ωB97M-V//ωB97X-D3(BJ) predicts that the bimolecular gas-phase exchange TaH3(CH3O)2 + AlH3 → TaH4(CH3O) + AlH2(CH3O) (remark: not checked against measurements; the saddle lies below the separated products) has an enthalpy barrier at 298 K with respect to the free reactants on the singlet potential energy surface of -75.8 kJ/mol.
RPBE predicts that a 2-atom Co cluster on bare CoSi2(111), ending in a Si-Co-Si trilayer (lowest form found, unreacted with the surface) (remark: the same calculation in r2SCAN+rVV10 missed its lab check; the flat form isn't level) has a cluster binding energy per atom vs. separated adatoms on the surface (positive = bound) of -0.76 eV, a ΔE for detaching one adatom to infinite separation on the surface of -1.52 eV, an E_f/atom, referenced to the bulk metal of 0.24 eV and a binding energy per atom relative to free atoms (positive = bound) of 4.11 eV.
HSE06 on r2SCAN geometries predicts that an O atom (bonded to 1 Ga and 3 Zn; 3.15 Å from the defect) at an O vacancy with one H 2.5 Å away (charge -1; as H on metal; the missing O was bonded to 1 Ga and 3 Zn; the metals nearest to the vacant site are Ga at 1.6 Å, Zn at 1.6 Å, Zn at 1.7 Å, Zn at 2.5 Å and Ga at 3.2 Å) in amorphous Ga-Zn oxide (Ga:Zn = 1:5) (remark: such values missed their lab check; a learned potential made the glass; metals trap two of the electrons, and in HSE06 such forms are almost never as stable as charge +1) has a ¹⁷O quadrupole coupling constant (C_Q) of 3.74 MHz.
HSE06 ΔSCF on r2SCAN geometries predicts that a Ga atom (neighbours O at 1.81, 1.82 and 1.86 Å; H at 1.67 Å; nearest metal Ga at 3.12 Å; 1.67 Å from the defect) at an O vacancy holding two H (charge 0; as two H on metals; the missing O was bonded to 3 Ga; nearest metals Ga at 1.8 Å, Ga at 2.1 Å, Ga at 2.2 Å, Zn at 3.4 Å and Ga at 3.5 Å) in non-crystalline Ga-Zn oxide of metal composition Ga:Zn = 2:1 (remark: not checked against measurements; a learned potential made the glass) has a Ga 2p core-level binding energy shift relative to the Ga average in the defect-free film of 0.45 eV.
HSE06-D3(BJ)//r2SCAN+rVV10 predicts that the etch step (*N)2(*NH)SiF + HF(g) + NH3(g) → (*N)(*NH)SiF2 + *NH + NH3(g) (HF breaking the Si-N back bond (to *N), with NH3 as the proton's relay) on non-crystalline Si3N4 with areal densities of 4.3 fluorine atoms/nm² and 4.3 NH groups/nm² (at the Si that starts bonded to F at 1.59, N at 1.69, N at 1.80 and N at 1.84 Å, whose 1.84 Å bond breaks, 1.16 nm² cell) (remark: not checked against measurements; its edge-sharing tetrahedra may be unusually reactive; one patch of a glass that a learned potential made; one site of one small amorphous model; the surface is metastable, as it has a lower form) has a ΔE_rxn with reactants and products at infinite separation of -2.17 eV, a reaction energy ΔE_r (free reactants to adsorbed products, desorption excluded) of -2.66 eV and a desorption energy E_des of the volatile product of 0.49 eV.
HSE06 gives the (Nb_Hf–Sn_Hf) defect complex in m-hafnium oxide (charge 0, spin 1/2, about C1 symmetry, nucleus: Hf with 7 O at 2.03 to 2.25 Å, 3.28 Å from the atom with the most spin) (remark: hardly checked against measurements for such a metal; the isotropic part lacks core polarization) a ¹⁷⁷Hf Fermi contact hyperfine interaction of 6.77 MHz and a ¹⁷⁷Hf anisotropic hyperfine parameter b (A∥ = a + 2b) of 0.31 MHz.
r2SCAN+rVV10 predicts that the etch step SOCl2(g) → Cl (on 2 Ga) + SOCl (on 1 Ga and 1 O) (SOCl2 breaking its S-Cl bond) on bare β-Ga2O3(010) slab (1.37 nm² cell) (remark: the surface is metastable, as it has a lower form; charges from the smooth valence density) has a net Bader charge on the Ga atom involved in the reaction at the transition state of 1.82 e, a net Bader charge on the O atom involved in the reaction at the transition state of -1.13 e, a net Bader charge on the S atom involved in the reaction at the transition state of 1.72 e and a net Bader charge on the Cl atom involved in the reaction at the transition state of -0.39 e.
RPBE gives Ru diffusion along the coincidence interface of Cu(111) with Ru(0001) (matched at 13:12 surface cells, rotated by 16.1°, Ru strained by -2.7% and -2.7%) (remark: the same calculation in r2SCAN missed its lab check; an idealized interface) a solute segregation energy from the preferred site in bulk copper (negative for binding) of -0.40 eV.